{"formula": "MgTi2Pd3", "sg": "P4/mmm", "xc": "PBEsol", "ΔEf [eV atom⁻¹]": -0.60}
{"formula": "Ag4Zr2Se3S3", "sg": "Cm", "xc": "HSE06", "ΔEf [eV atom⁻¹]": -0.88}
{"formula": "ZnPd5As (zinc palladium arsenide)", "sg": "P4/mmm", "xc": "r2SCAN", "ΔEf [eV atom⁻¹]": -0.43}
{"formula": "Au2SiS3", "sg": "Cmc21", "xc": "r2SCAN+D3(BJ)-ATM", "ΔEf [eV atom⁻¹]": -0.42}
{"formula": "TiWO5 (titanium tungsten oxide)", "sg": "Amm2", "xc": "PBEsol", "ΔEf [eV atom⁻¹]": -2.49}
{"formula": "ordered KAl0.5In0.5Te2", "sg": "I-42m", "xc": "SevenNet-0 (machine-learned potential)", "ΔEf [eV atom⁻¹]": -0.78}
{"formula": "TiRhPdAg", "sg": "Pmmm", "xc": "r2SCAN", "ΔEf [eV atom⁻¹]": -0.43}
{"formula": "intermetallic RuRhCdSn", "sg": "F-43m", "xc": "SOGGA11", "ΔEf [eV atom⁻¹]": -0.12}
{"formula": "IrPt7", "sg": "Fm-3m", "xc": "r2SCAN", "ΔEf [eV atom⁻¹]": 0.05}
{"formula": "ordered Rb0.5Cs0.25K0.25AgTe", "sg": "C2/m", "xc": "PBEsol", "ΔEf [eV atom⁻¹]": -0.61}
{"formula": "intermetallic MgPtCuGa", "sg": "F-43m", "xc": "PET-OMAD-S (machine-learned potential)", "ΔEf [eV atom⁻¹]": -0.46}
{"formula": "Ti4BN3", "sg": "Pm-3m", "xc": "optB88-vdW", "remark": "doubtful: it includes the strain energy of another functional's geometry", "ΔEf [eV atom⁻¹]": -1.85}
{"formula": "intermetallic ScPt2In", "sg": "P4/mmm", "xc": "PBEsol+SOC", "ΔEf [eV atom⁻¹]": -0.85}
{"formula": "Ag2CdSiS3Te", "sg": "Cm", "xc": "PBEsol", "ΔEf [eV atom⁻¹]": -0.36}
{"formula": "BeZnTe2", "sg": "P3m1", "xc": "r2SCAN", "ΔEf [eV atom⁻¹]": -0.48}
{"formula": "intermetallic Cu3Pd", "sg": "R-3m", "xc": "HSE06", "ΔEf [eV atom⁻¹]": -0.07}
{"formula": "intermetallic Mg2La2Pd", "sg": "I4/mmm", "xc": "PBEsol", "ΔEf [eV atom⁻¹]": -0.31}
{"formula": "BeAu2Br4 (beryllium gold bromide)", "sg": "I-42m", "xc": "PET-OMAD-S (machine-learned potential)", "ΔEf [eV atom⁻¹]": -0.40}
{"formula": "TlMgScI2Br4", "sg": "C2", "xc": "MS2", "remark": "doubtful: it includes the strain energy of another functional's geometry", "ΔEf [eV atom⁻¹]": -1.47}
{"formula": "intermetallic HfTaWMo", "sg": "Cmm2", "xc": "PBEsol", "ΔEf [eV atom⁻¹]": 0.04}
{"formula": "KAgF6 (potassium silver fluoride)", "sg": "R-3m", "xc": "r2SCAN", "ΔEf [eV atom⁻¹]": -1.50}
{"formula": "Ti2Ga3N5 (titanium gallium nitride)", "sg": "Imm2", "xc": "r2SCAN", "ΔEf [eV atom⁻¹]": -0.91}
{"formula": "intermetallic LaZnCu4", "sg": "F-43m", "xc": "vdW-DF3-opt1", "ΔEf [eV atom⁻¹]": -0.17}
{"formula": "Fr2CsAuF6 (francium cesium gold fluoride)", "sg": "Fm-3m", "xc": "HSE06", "ΔEf [eV atom⁻¹]": -1.92}
{"formula": "ZnGaNO", "sg": "Pca21", "xc": "PBEsol", "ΔEf [eV atom⁻¹]": -1.03}
{"formula": "ZrPd6Sb (zirconium palladium antimonide)", "sg": "P4/mmm", "xc": "optB88-vdW", "ΔEf [eV atom⁻¹]": -0.56}
{"formula": "MgZrRhZn", "sg": "F-43m", "xc": "r2SCAN", "ΔEf [eV atom⁻¹]": -0.50}
{"formula": "WMo2O8 (tungsten molybdenum oxide)", "sg": "P-3m1", "xc": "r2SCAN+rVV10", "ΔEf [eV atom⁻¹]": -2.07}
{"formula": "ordered Cs0.5Rb1.5TlInTe2", "sg": "Pm", "xc": "HSE06", "ΔEf [eV atom⁻¹]": -0.69}
{"formula": "intermetallic Ca3Ru2Au", "sg": "P4/mmm", "xc": "rMS-RPBEl", "remark": "doubtful: it includes the strain energy of another functional's geometry", "ΔEf [eV atom⁻¹]": 0.26}
{"formula": "VPd", "sg": "P4/mmm", "xc": "r2SCAN", "ΔEf [eV atom⁻¹]": -0.19}
{"formula": "ordered Ga0.5In0.5As0.25Sb0.75", "sg": "R3m", "xc": "PBEsol", "ΔEf [eV atom⁻¹]": -0.08}